{"compound": "porous carbon-doped oxide (SiCOH) with a methyl-to-silicon ratio of 2:3 (Si27C18O45H54 supercell)", "system": "reaction Si-O + CH3OH → Si-OCH3 + H-O of one molecule with one Si-O bond, post-reaction structure for one scissile bond (1.61 Å, chosen for a low TS), attacked Si center bound to 4 O, leaving-group O to 2 Si at 148° to the scissile bond", "method": "r²SCAN+rVV10", "remark": "the glass is a bond-switching model", "Bader charge of the attacked Si [e]": 3.26, "Bader charge of the leaving O [e]": -1.48, "Bader charge of the molecule's O [e]": -1.39, "Bader charge of the transferred H [e]": 0.66}
{"compound": "amorphous SiO2 of low density", "system": "reaction Si-O + H2 → Si-H + H-O of one molecule with one Si-O bond, at one 1.62 Å bond picked for a low transition state, with the attacked Si bonded to 4 O, and the leaving O to 2 Si at an angle of 129° to the bond, at the transition state", "method": "r²SCAN+rVV10", "remark": "the glass is a bond-switching model", "Bader charge of the attacked Si [e]": 3.21, "Bader charge of the leaving O [e]": -1.55, "Bader charge of the molecule's attacking H [e]": -0.58, "Bader charge of the transferred H [e]": 0.56}
{"compound": "fluorine-doped silicate glass (SiOF) with 7 at% F (Si36F8O68 supercell)", "system": "reaction Si-F + H2S → Si-SH + HF of one molecule with one Si-F bond, at one 1.58 Å bond picked as typical, with the attacked Si bonded to F at 1.58, O at 1.60, O at 1.62 and O at 1.62 Å, and the leaving F to 1 Si, in the product", "method": "r²SCAN+rVV10", "remark": "the glass is a bond-switching model", "Bader charge of the attacked Si [e]": 3.14, "Bader charge of the molecule's S [e]": -0.64}
{"compound": "amorphous H12Si108 (a-Si:H, 10 at.% H)", "system": "reaction Si-H + HBr → Si-Br + H2 of one molecule with one Si-H bond, at one 1.5 Å bond picked as typical, with the attacked Si bonded to 2 H and 2 Si, and the leaving H to 1 Si, before the molecule comes", "method": "r²SCAN+rVV10", "remark": "a learned potential made the glass", "Bader charge of the attacked Si [e]": 1.39, "Bader charge of the leaving H [e]": -0.64}
{"compound": "non-crystalline SiOCN with 11 atom % H (represented by Si40O40N18C10H14)", "system": "reaction Si-N + H2S → Si-SH + H-N of one molecule with one Si-N bond, reactant state, molecule at the typical Si–N bond of 1.81 Å, attacked Si: 2 O, 2 N, leaving N: 3 Si at 106°, 127° to the bond", "method": "r²SCAN+rVV10", "remark": "the glass is a bond-switching model", "Bader charge of the attacked Si [e]": 3.16, "Bader charge of the leaving N [e]": -2.30, "Bader charge of the molecule's S [e]": 0.06, "Bader charge of the transferred H [e]": -0.02}
{"compound": "hydrogenated amorphous silicon carbonitride (SiCN:H) with 21% H (modelled as Si46N32C26H28)", "system": "reaction Si-N + H2 → Si-H + H-N of one molecule with one Si-N bond, at one 1.81 Å bond picked as typical, with the attacked Si bonded to 3 N and 1 C, and the leaving N to 3 Si at angles of 113° and 121° to the bond, in the product", "method": "r²SCAN+rVV10", "remark": "the glass is a bond-switching model; other bonds change too", "Bader charge of the attacked Si [e]": 2.94, "Bader charge of the leaving N [e]": -1.96, "Bader charge of the molecule's attacking H [e]": -0.68, "Bader charge of the transferred H [e]": 0.43}
{"compound": "a-SiOₓ (x = 1.75, Si40O70 model)", "system": "reaction Si-Si + HCl → Si-Cl + H-Si of one molecule with one Si-Si bond, typical 2.38 Å Si–Si bond, attacked Si bonded to 3 O and 1 Si, leaving Si to 3 O and 1 Si at angles 107°, 108°, 118° to the bond, transition state", "method": "r²SCAN+rVV10", "remark": "the glass is a bond-switching model; other bonds change too", "Bader charge of the attacked Si [e]": 3.01, "Bader charge of the leaving Si [e]": 2.90, "Bader charge of the molecule's Cl [e]": -0.55, "Bader charge of the transferred H [e]": -0.52}
{"compound": "amorphous SiO2 with one OH group per six Si atoms (Si36O75H6 model)", "system": "reaction Si-OH + CH3OH → Si-OCH3 + H2O of one molecule with one Si-OH bond, at one 1.61 Å bond picked as typical, with the attacked Si bonded to 4 O, and the leaving O to 1 H and 1 Si at an angle of 127° to the bond, in the product", "method": "r²SCAN+rVV10", "remark": "the glass is a bond-switching model", "Bader charge of the attacked Si [e]": 3.26, "Bader charge of the molecule's O [e]": -1.39}
{"compound": "carbon-doped oxide (SiCOH) with one CH3 for every three Si (amorphous Si30C10O55H30 model)", "system": "reaction Si-CH3 + HBr → Si-Br + CH4 of one molecule with one Si-CH3 bond, one 1.84 Å Si–C bond chosen for a low transition state, attacked Si bonded to 3 O and 1 C, leaving C bonded to 3 H and 1 Si at 111°, 111° and 111° to the bond, before the molecule arrives", "method": "r²SCAN+rVV10", "remark": "the glass is a bond-switching model", "Bader charge of the attacked Si [e]": 3.16, "Bader charge of the leaving C [e]": -0.71}
{"compound": "hydrogen-free silicon oxycarbide glass with 9 atomic percent carbon (simulated as Si42C10O64)", "system": "reaction Si-C + HBr → Si-Br + H-C of one molecule with one Si-C bond, at one 1.89 Å bond picked as typical, with the attacked Si bonded to 3 O and 1 C, and the leaving C to 4 Si at angles of 107°, 114° and 117° to the bond, before the molecule comes", "method": "r²SCAN+rVV10", "remark": "the glass is a bond-switching model", "Bader charge of the attacked Si [e]": 3.14, "Bader charge of the leaving C [e]": -2.74}
{"compound": "Y2Si2O7 in non-crystalline form", "system": "reaction Si-O + HF → Si-F + H-O of one molecule with one Si-O bond, product of attack on a representative 1.64 Å Si–O bond, attacked Si initially coordinated by 4 O, leaving O by 2 Si at 134° to that bond", "method": "r²SCAN+rVV10", "remark": "a learned potential made the glass", "Bader charge of the attacked Si [e]": 3.23, "Bader charge of the leaving O [e]": -1.48, "Bader charge of the molecule's F [e]": -0.88, "Bader charge of the transferred H [e]": 0.66}